Calculated properties

Crystal	System	Method	Remark	Result
amorphous InGaZnO4 (cooled at 3 K/ps)	O atom (bonded to 3 In; 3.73 Å from the defect) at interstitial H (charge -1; as H on metal; nearest metals In at 1.8 Å, Zn at 1.9 Å, Zn at 2.1 Å, Zn at 2.3 Å and In at 3.2 Å)	HSE06 on r2SCAN geometries	such values missed their lab check; a learned potential made the glass; usually not the lowest form at this charge; includes a lasting rearrangement of the glass; the sign means little, as η is near 1	¹⁷O QCC (C_Q) 1.77 MHz
MoH adsorbed on Mo(110)	-	rev-vdW-DF2	this method missed its lab check	ΔE_form with Mo(s) and H₂(g) as reference states 0.58 eV